Compound, Case, Theory, Remark, Energy relative to the wurtzite film [meV per formula unit]
planar-constrained hexagonal h-AlN with 16.7% of the cations replaced by Mg and 16.7% by Zr, "clamped to the wurtzite phase's (0001) plane at +3% biaxial strain, one quasi-random Al32Mg8Zr8N48 cell", r²SCAN+rVV10, not checked against measurements, 90.0
planar-constrained hexagonal h-AlN with 8.33% of the cations replaced by Ca and 8.33% by Zr, "clamped to the wurtzite phase's (0001) plane at -2% biaxial strain, one quasi-random Al40Ca4Zr4N48 cell", r2SCAN, not checked against measurements, 508.0
layered hexagonal (held flat) AlN with Si on 6.25% of the cation sites and compensating vacancies on 2.08% of the cation sites, "clamped to the wurtzite phase's (0001) plane at -1% biaxial strain, one quasi-random Al44Si3N48 cell", HSE06 on r²SCAN+rVV10 geometries, not checked against measurements, 476.9
layered hexagonal (held flat) AlN with Y on 33.3% of the cation sites, "clamped to the wurtzite phase's (0001) plane at +1% biaxial strain, one quasi-random Al32Y16N48 cell", LDA, not checked against measurements, 251.6